Calculated properties

When HfWMn4 [P-3m1] is calculated with r²SCAN, the computed Eg is 0.00 eV.
When Ba2Fe3O5 [Cmmm] (on the lattice of Ba2Cu3O5) is calculated with GGA-PBEsol, the density of states N(E) averaged over approximately EF ± 0.2 eV is 0.727 states/eV per atom, the electron spin polarization in an energy window around EF is -67.35 % and the maximum site-projected spin moment is 3.042 Bohr magnetons.
We ran SevenNet-0 (machine-learned potential) on Ni5B2 [Cmmm] and found that its bulk modulus B is 196 GPa.
We ran r2SCAN+rVV10 on Co4PtNi [P-6m2] and found that its magnetic moment per atom is 1.40 μB per atom.
When BaHfP2 [P4/nmm] is calculated with PET-OMat-S (machine-learned potential), the formation energy from the elements is -1.11 eV per atom.
When BaLa2Nb2O9 [I4/mmm] is calculated with rMS-RPBEl (remark: doubtful: it includes the strain energy of another functional's geometry), the formation energy from the elements is -2.94 eV per atom.
When Hf4VCrN4 [Cm] is calculated with MACE-MPA-0 (machine-learned potential), the bulk modulus B is 212 GPa.
We ran GGA-PBEsol on NaCu2LaSb2 [P-3m1] and found that its volume per atom is 23.2 Å3/atom.
We ran LDA on Se3S [C2] (C2 order with 50% unlike pairs) (remark: doubtful: it includes the strain energy of another functional's geometry) and found that its E − E(P1 ordering) is -2.456 meV per atom.
We ran MACE-MPA-0 (machine-learned potential) on Al5Te6 [C2/m] and found that its bulk modulus B is 38 GPa.
We ran HSE on BaCdMnO4 [Fmm2] and found that its maximum site-projected spin moment is 2.921 Bohr magnetons.
When YCuGa [C2/m] is calculated with BEEF-vdW, the density of states N(E) averaged over approximately EF ± 0.2 eV is 0.549 states/eV per atom.
When MgAu5Zn2 [I4/mmm] is calculated with HSE, the density of states N(E) averaged over approximately EF ± 0.2 eV is 0.210 states/eV per atom.
When Nb4Co3Ni3Cu2 [Pm] is calculated with r²SCAN, the volume per atom is 12.8 Å3/atom.
We ran r²SCAN on Sc3Se2S2 [C2/m] (-2% uniaxial strain along [010]) and found that its density of states N(E) averaged over approximately EF ± 0.2 eV is 0.441 states/eV per atom, its strain-induced change in total energy is 3.182 meV per atom and its uniaxial tensile stress (negative in compression) is -2.223 GPa.
When HgZn5Se2Te4 [P3m1] is calculated with PET-MAD-S 1.6 (machine-learned potential), the lowest Γ-point phonon frequency excluding acoustic modes (imaginary reported as negative) is 22.14 cm⁻¹.
We ran LDA on HfZrTiRuN4 [P2/m] (+4.5% biaxial strain in the (001) plane, other dimensions held) and found that its density of states N(E) averaged over approximately EF ± 0.2 eV is 0.822 states/eV per atom.
When MgIn2Se2Te2 [C2] is calculated with HSE03, the computed minimum direct band gap is 1.696 eV.
When C2H6Hg2O6S2 [C2/c] (at 1.5 GPa) is calculated with r2SCAN+D3(BJ), the lattice parameter along the a axis is 14.38 Å, the b is 8.177 Å, the length of lattice vector c is 8.712 Å, the D_calc is 4.696 g/cm3, the mean NN distance is 1.384 Å and the d_min(Hg–first shell) is 2.241 Å.
We ran SevenNet-l3i5 (machine-learned potential) on BaSr4Ca4 [I4/mmm] and found that its formation energy from the elements is 0.01 eV per atom.
When Sr2ZrPbO6 [Pmna] is calculated with TM (remark: doubtful), the hole effective mass (harmonic mean over directions) is 0.824 m₀.
When boron phosphide [P63/mmc] (+0.75% biaxial strain in the (0001) plane) is calculated with r2SCAN+rVV10, the εzz (z normal to the (0001) plane) is -0.047 %.
We ran HSE on Y2Zn2Cu [C2/m] (on the lattice of La2Zn2Cu) and found that its computed Eg is 0.00 eV.
We ran r²SCAN on Sr2AgHgBi2 [P3m1] (-0.75% biaxial strain in the (0001) plane) and found that its lattice parameter along the a axis is 4.880 Å, its length of lattice vector c is 18.32 Å, its D_calc is 7.922 g/cm3, its mean NN distance is 3.082 Å, its d_min(Ag–first shell) is 2.819 Å and its largest Ag–ligand distance in the first coordination shell is 2.823 Å.
When Ni5Ge2Si3 [P2/m] is calculated with MACE-MPA-0 (machine-learned potential), the lowest Γ-point phonon frequency excluding acoustic modes (imaginary reported as negative) is -49.93 cm⁻¹.
When ZnAlSbSe [R3m] is calculated with GGA-PBEsol, the G_VRH is 27.23 GPa, the Young's modulus (Voigt–Reuss–Hill average) is 70.06 GPa, the elastic stiffness c11 is 93.76 GPa, the elastic stiffness c12 is 35.15 GPa, the elastic stiffness c13 is 31.93 GPa and the elastic stiffness c33 is 107.3 GPa.
We ran r2SCAN+SOC on Ba3Zn2Pb2Si2 [Cm] and found that its density of states N(E) averaged over approximately EF ± 0.2 eV is 0.247 states/eV per atom.
We ran GGA-PBEsol on Nb5Ir [Cmmm] (at 8 GPa) and found that its volume per atom is 16.2 Å3/atom.
When V2CoIrSi2 [P-4m2] is calculated with SevenNet-0 (machine-learned potential), the G_VRH is 30.21 GPa, the Young's modulus (Voigt–Reuss–Hill average) is 85.86 GPa, the elastic stiffness c11 is 203.2 GPa, the elastic stiffness c12 is 172.7 GPa, the elastic stiffness c13 is 164.2 GPa and the elastic stiffness c33 is 230.0 GPa.
We ran PET-OMAD-S (machine-learned potential) on Ge5Si7C4 [Pm] and found that its volume per atom is 15.4 Å3/atom.
We ran GW (G0W0 from PBEsol) on Ga2SeS [Cm] (-2% uniaxial strain along [100]) (remark: doubtful: the step to a band edge, which was taken from another method's bands, may not hold here) and found that its computed Eg is 2.06 eV.
We ran PET-MAD-S 1.6 (machine-learned potential) on CaK2I4 [C2/m] (on the lattice of CaTl2I4) and found that its G_VRH is 8.09 GPa, its Young's modulus (Voigt–Reuss–Hill average) is 19.81 GPa, its Poisson's ratio (Hill) is 0.224, its polycrystalline longitudinal sound velocity is 2.543 km/s, its shear sound speed (polycrystalline) is 1.517 km/s and its Debye characteristic temperature from elastic data is 143.6 K.